compound & space group & case & theory & result \\
\hline
AlN & - & Au replacing Al & r²SCAN & minimum Au–N interatomic distance in charge state +2 2.06 angstrom; off-center displacement of Au (charge state +2) 0.07 angstrom; minimum Au–N interatomic distance in charge state +1 2.12 angstrom; off-center displacement of Au (charge state +1) 0.01 angstrom; minimum Au–N interatomic distance in charge state 0 2.12 angstrom; off-center displacement of Au (charge state 0) 0.12 angstrom \\
monoclinic ordered In$_{0.125}$Al$_{0.875}$N & Cm & Au replacing Al, ordered alloy, Wyckoff position 4b, coordinated by 4 N at an average distance of 1.90 Å & DD-RSH-CAM & minimum Au–N interatomic distance in charge state -1 2.15 angstrom; off-center displacement of Au (charge state -1) 0.11 angstrom; minimum Au–N interatomic distance in charge state -2 2.23 angstrom; off-center displacement of Au (charge state -2) 0.23 angstrom \\
β-Si3N4 & P63/m & interstitial Au & DD-RSH-CAM & minimum Au–N interatomic distance in charge state +2 2.37 angstrom; minimum Au–N interatomic distance in charge state +1 2.36 angstrom; minimum Au–N interatomic distance in charge state 0 2.53 angstrom; minimum Au–Si interatomic distance in charge state -1 2.62 angstrom \\
h-BN & - & Au in an interstitial position & r2SCAN+rVV10 & minimum Au–N interatomic distance in charge state +1 2.13 angstrom; minimum Au–B interatomic distance in charge state 0 2.16 angstrom; minimum Au–B interatomic distance in charge state -1 2.07 angstrom \\